DFT results

Ba<sub>2</sub>InTe<sub>5</sub>Y (Cmc2<sub>1</sub>) was studied in r²SCAN+rVV10, where its incompressibility equals 33 GPa.

Sr4AlSi3 (Pmm2) was studied in DFT (r2SCAN), where its incompressibility equals 42 GPa.

Within DFT (r2SCAN), AlSn<sub>3</sub>Zr<sub>5</sub> (P6<sub>3</sub>/mcm) is found to have an incompressibility of 113 GPa.

Ta2CoAu (P4mm) was studied in DFT (r2SCAN), where its incompressibility equals 217 GPa.

IrMg<sub>13</sub> (C2/m) was studied in DFT (r2SCAN), where its incompressibility equals 49 GPa.

AuNi<sub>2</sub>Zr<sub>2</sub> (P4/mbm) was studied in DFT (r2SCAN), where its incompressibility equals 161 GPa.

Within DFT (r2SCAN), TbCl2F (C2/c) is found to have an incompressibility of 64 GPa.

Within DFT (r2SCAN), GdGeTi (P4/nmm) is found to have an incompressibility of 87 GPa.

InO<sub>6</sub>WY (P4<sub>2</sub>nm) was studied in DFT (r2SCAN), where its incompressibility equals 183 GPa.

Within DFT (r2SCAN), CuRh<sub>2</sub>Ta (Fm-3m) is found to have an incompressibility of 248 GPa.

MnRhZn2 (Fm-3m) was studied in DFT (r2SCAN), where its incompressibility equals 146 GPa.

Within DFT (r2SCAN), Be<sub>12</sub>Pt (I4/mmm) is found to have an incompressibility of 138 GPa.

AlPt<sub>6</sub>V (P4/mmm) was studied in DFT (r2SCAN), where its incompressibility equals 252 GPa.

CaEu<sub>2</sub>O<sub>6</sub>Sb (P2<sub>1</sub>/c) was studied in DFT (r2SCAN), where its incompressibility equals 138 GPa.

Within DFT (r2SCAN), Cu2Mg3(AsO4)3 (C2/c) is found to have an incompressibility of 118 GPa.

In<sub>2</sub>Se<sub>3</sub>Si (P-1) was studied in r²SCAN+rVV10, where its incompressibility equals 19 GPa.

NiO<sub>8</sub>Ru<sub>2</sub>Sr (C2/m) was studied in r²SCAN+U, where its incompressibility equals 43 GPa.

Al<sub>2</sub>CaO<sub>8</sub>Si<sub>2</sub> (P-1) was studied in DFT (r2SCAN), where its incompressibility equals 93 GPa. Measurements on Al2CaO8Si2 (anorthite, P-1) find a bulk modulus of 80 GPa (single crystal, high-pressure X-ray diffraction).

AuNi<sub>2</sub>Ta<sub>2</sub> (P4/mbm) was studied in DFT (r2SCAN), where its incompressibility equals 231 GPa.

Within DFT (r2SCAN), B<sub>9</sub>NZn (R-3m) is found to have an incompressibility of 217 GPa.

Within DFT (r2SCAN), InTi<sub>2</sub> (I4/mmm) is found to have an incompressibility of 106 GPa.

Within DFT (r2SCAN), BaRhSn (P2<sub>1</sub>3) is found to have an incompressibility of 50 GPa.

Within DFT (r2SCAN), RhSnZr (P-62c) is found to have an incompressibility of 155 GPa.

H<sub>2</sub>O<sub>12</sub>S<sub>3</sub>Th (P-1) was studied in DFT (r2SCAN), where its incompressibility equals 45 GPa.